Computed values

PBEsol on HSE06 geometries run on hafnium zirconate (Pc), W dopant on a Hf site paired with a Si dopant on a Hf site, polar orthorhombic phase, Hf and Zr in alternate (001) planes, charge +1, spin 1/2, about C1 symmetry, nucleus: W with 7 O at 1.87 to 2.36 Å, part of the defect and with the most spin (remark: transition-metal guests' couplings missed their lab check; the orbital term is left out, and may be large; the isotropic part lacks core polarization) finished: axial hyperfine parameter b for ¹⁸³W (with A∥ = a + 2b) = -33.7 MHz
HSE06 run on m-hafnium(IV) oxide, W dopant on a Hf site paired with a La dopant on a Hf site, charge -1, spin 1, about C1 symmetry, nucleus: W with 7 O at 1.97 to 2.21 Å, part of the defect and with the most spin (remark: transition-metal guests' couplings missed their lab check; the orbital term is left out, and may be large; the isotropic part lacks core polarization; in a test radical the isotropic part was over 25% off the all-electron value) finished: axial hyperfine parameter b for ¹⁸³W (with A∥ = a + 2b) = -9.82 MHz